DFT results

r²SCAN gives an In atom (bonded to 6 O; to 5 O without the defect; 2.57 Å from the defect) at interstitial H (charge -1; as a hydroxyl; nearest metals In at 2.4 Å, In at 2.6 Å, In at 2.6 Å, In at 2.9 Å and In at 2.9 Å) in amorphous In2O3 (remark: not checked against measurements; a learned potential made the glass; it may ionize in a larger cell; metals trap two of the electrons, and in HSE06 such forms are almost never as stable as charge +1; includes a lasting rearrangement of the glass; without the cell's charged background, about 0.2 eV higher per unit of positive charge; with the core hole its sign may differ) an In 1s binding energy shift without final-state effects, relative to the In average in the defect-free film of 0.80 eV and an In 1s binding energy shift without final-state effects, relative to the same atom in the absence of the defect of 0.38 eV.